We ran r2SCAN-D4//PBE0-D3(BJ) on the gas-phase reaction Se(OEt)2 → Se(OH)(OEt) + C2H4 (remark: not checked against measurements) and found that its reaction enthalpy at 298 K is 73.9 kJ/mol.
When the gas-phase reaction HF + Si(OSiH3)3 → H + SiF(OSiH3)3 (second reactant: a molecular model of an E′ centre, which is a threefold Si with an unpaired electron; surface modeled: silica) is calculated with r2SCAN-D4//ωB97X-D3(BJ) (remark: not checked against measurements), the enthalpy of reaction at 298 K is -114.9 kJ/mol.
We ran PW6B95-D3(BJ)//ωB97X-D3(BJ) on the gas-phase ligand exchange Ru(dmpd)2 + AlH3 → RuH(dmpd) + AlH2(dmpd) (dmpd: 2,4-dimethylpentadienyl) (remark: not checked against measurements) and found that its enthalpy of reaction at 298 K is 169.9 kJ/mol.
When the formation of MoO2Cl and SiCl4 from MoO2Cl2 and SiCl3 via gas-phase abstraction is calculated with ωB97M-V//ωB97X-D3(BJ) (remark: this method missed its lab check on transition metals' reaction enthalpies), the enthalpy of reaction at 298 K is -64.5 kJ/mol, the ΔG_rxn (100 °C, 1 bar) is -62.6 kJ/mol, the ΔG_rxn (200 °C, 1 bar) is -62.0 kJ/mol, the ΔG_rxn (300 °C, 1 bar) is -61.4 kJ/mol and the ΔG_rxn (400 °C, 1 bar) is -60.7 kJ/mol.
We ran ωB97M(2)//PBE0-D3(BJ) on the gas-phase reaction Ga(vinyl)3 → GaH(vinyl)2 + C2H2 (remark: not checked against measurements) and found that its reaction enthalpy at 298 K is 165.4 kJ/mol.
When the gas-phase abstraction Ir(EtCp)(cod) + OH → Ir(cyclo[C(CH2CH2)CHCHCHCH])(cod) + H2O (cod: 1,5-cyclooctadiene) is calculated with ωB97M-V//ωB97X-D3(BJ) (remark: this method missed its lab check on transition metals' reaction enthalpies), the enthalpy of reaction at 298 K is -66.2 kJ/mol, the ΔG_rxn (100 °C, 1 bar) is -71.2 kJ/mol, the ΔG_rxn (200 °C, 1 bar) is -72.9 kJ/mol, the ΔG_rxn (300 °C, 1 bar) is -74.6 kJ/mol and the ΔG_rxn (400 °C, 1 bar) is -76.4 kJ/mol.
We ran PBE0-D3(BJ)//ωB97X-D3(BJ) on the gas-phase ligand exchange Pt(MeCp)(CH3)3 + AlH3 → PtH(CH3)3 + AlH2(MeCp) (remark: not checked against measurements; a species has a lower, rearranged form) and found that its enthalpy of reaction at 298 K is 76.3 kJ/mol.
We ran ωB97M-V//ωB97X-D3(BJ) on the gas-phase protolysis Cu(Me-amd) + HCOOH → Cu(HCOO) + HMe-amd (HMe-amd: N,N'-dimethylacetamidine, Me-amd: N,N'-dimethylacetamidinate) (remark: this method missed its lab check on transition metals' reaction enthalpies) and found that its enthalpy of reaction at 298 K is -36.3 kJ/mol, its ΔG_rxn (100 °C, 1 bar) is -37.7 kJ/mol, its ΔG_rxn (200 °C, 1 bar) is -38.5 kJ/mol, its ΔG_rxn (300 °C, 1 bar) is -39.3 kJ/mol and its ΔG_rxn (400 °C, 1 bar) is -40.2 kJ/mol.